DFT results

A neutral vacant tellurium site (Va_{Te}) (site 3 of 4) in Mo2 Re1 Te8 V1 (No. 44) (periodic cell with 24 atoms) was studied in PBEsol+DMFT, where its maximum dynamically screened moment of a d shell in the paramagnetic state equals 0.190 μ_B and its max. d-shell μ_inst equals 1.911 μ_B. Within HSEsol, a (10-10)-oriented surface of Cs1 I3 Ni1 (No. 194) (6.8 Å thick layer) (remark: not the ground state) is found to have a VBM depth below vacuum of 5.54 eV. Within hybrid DFT (HSE06), neutral oxygen at an interstitial site (Oᵢ) in Co3 Si5 V1 (No. 119) (36-atom cell, chemical potentials of the pure elements) (remark: doubtful: it includes the strain energy of another functional's geometry) is found to have a defect formation energy of -1.14 eV. A (311)-oriented surface of lithium oxide (No. 225) (18.0 Å thick layer) was studied in HISS (remark: doubtful: it includes the strain energy of another functional's geometry), where its E_surf equals 1.64 J m⁻². Lead replacing aluminum (Pb_{Al}) (site 9 of 9) in Ag1 Al9 Cu1 Pt1 (No. 99) (substituted fraction x = 1/36) was studied in DFT (r2SCAN), where its substitution energy equals 1.52 eV. Within DFT (PBEsol), a neutral vacant nitrogen site (Va_{N}) (next to 4 Sc and 2 Zr) in N4 Sc3 Zr1 (No. 221) (periodic cell with 32 atoms) is found to have a density of states N(E) averaged over approximately EF ± 0.4 eV of 0.161 states/eV per atom. Within MS1, Bi5 S4 Sb1 Te5 (No. 156) (remark: doubtful: it includes the strain energy of another functional's geometry) is found to have a ΔEf of -0.18 eV/atom. Rh substituting for Ir in CrIrGa2 (Fm-3m) (1 in 8) was studied in SCAN+rVV10 (remark: doubtful: it includes the strain energy of another functional's geometry), where its substitution energy equals -0.26 eV.